1. model Mo native-oxide surface (amorphous MoO₃, 4.1 OH sites/nm²) with respect to amorphous SiO₂ (4.1 OH sites/nm²), initial uptake of HfCl4 after the inhibitor butylphosphonic acid (100 Pa; a layer with a one-molecule gap in each cell wherever it stays), precursor at 10 Pa: transition-state theory on HSE06-D3(BJ)//r2SCAN+rVV10 (no better than guessing on published processes) (remark: r2SCAN+rVV10 missed its lab check on sticking probabilities; first steps on ideal surfaces, not a film's selectivity; one patch of a glass that a learned potential made; the slab has a lower form; this approach missed its lab check on selectivity; uptake on SiO2 may be too high; uptake on oxidised Mo is rough) lg of the uptake rate on surface-oxidised Mo relative to that on SiO₂, at 150 °C 0.0, lg of the uptake rate on surface-oxidised Mo relative to that on SiO₂, at 250 °C 0.0, lg of the uptake rate on surface-oxidised Mo relative to that on SiO₂, at 350 °C 0.0